Calculated properties

PBEsol+DMFT run on Al6MoO12 (space group R-3) finished: largest long-lived d-shell local moment in the paramagnetic state = 0.000 Bohr magnetons, maximum short-time (τ = 0) d-shell moment = 1.538 Bohr magnetons
HSE06 run on ScInAlN3 (space group P3m1), -1.2% uniaxial strain along [0001] finished: theoretical bandgap = 2.0 eV
LDA run on Co₂IrNi₃Ga₂ (space group #115) finished: cell volume per atom = 11 A^3/atom
r2SCAN run on AuRhGeS₄ (space group #74), -2.25% biaxial strain in the (100) plane finished: cell volume per atom = 18 A^3/atom
revTPSS run on BSc₃N₄ (space group #44) finished: theoretical bandgap = 1.6 eV
PBEsol run on Mn₃CoGa₄ (space group #123) finished: cell parameter a = 2.722 Å, lattice parameter c = 13.62 Å, crystal density = 8.271 g/cm3, average distance from each atom to its closest neighbor = 2.552 Å, shortest Ga–neighbor distance in the first coordination shell = 2.468 Å, longest Ga bond length in the first coordination shell = 2.722 Å
AM05 run on Pb₂Hg₂ZnTe₅ (space group #119) finished: cell volume per atom = 39 A^3/atom
r2SCAN-L run on CrMnPt₆ (space group #123), +2% biaxial strain in the (110) plane, other dimensions held finished: average DOS within approximately ±0.2 eV of the Fermi level = 1.201 states/eV per atom, degree of spin polarisation around EF = 39.96 %, maximum site-projected spin moment = 4.008 Bohr magnetons
PBEsol run on IrNiCu₂ (space group #12) finished: wavenumber of the lowest-lying optical phonon at the Brillouin zone centre (negative if imaginary) = 111.0 cm^-1
PBEsol+DMFT run on CuClI (space group #2), P-1 order with 62% unlike pairs finished: theoretical bandgap = 0.0 eV
HSEsol run on Ga2NSb (space group P3m1), at 10 GPa finished: theoretical bandgap = 0.0 eV
HSE06 run on HgPb₃Se₂Te₂ (space group #160) finished: theoretical lowest direct band-gap energy E_dir = 1.319 eV
HSE06+BSE run on thortveitite-type lutetium disilicate (remark: doubtful) finished: ground-state direct-exciton binding energy = 0.994 eV, EX (lowest bright state) = 5.529 eV, refractive index at 589 nm including excitonic effects = 1.782; vs lab value: Lu2Si2O7 (C2/m): refractive index = 1.74 (Ce-doped)
SevenNet-0 (machine-learned potential) run on MoTi₄N₅ (space group #139), on the lattice of HfTi4N5 finished: G_Hill = 95.04 GPa, Hill Young's modulus EH = 251.5 GPa, C11 = 364.2 GPa, C12 = 224.3 GPa, C13 = 117.4 GPa, C33 = 487.2 GPa
MACE-MPA-0 (machine-learned potential) run on FeCSi (space group C2/m) (remark: not the ground state; doubtful: it relaxed to a cell whose proportions differ from the given one's by over 8%) finished: bulk modulus K = 115 GPa
vdW-DF2 run on LaFCl₂ (space group #160), +1.5% uniaxial strain along [1-100], other dimensions held finished: directional harmonic mean hole mass ⟨1/mh*⟩⁻¹ = 1.195 m0, energy difference ΔE with respect to the unstrained lattice = 1.301 meV atom⁻¹, longitudinal stress in uniaxial tension (+) or compression (−) = 1.393 GPa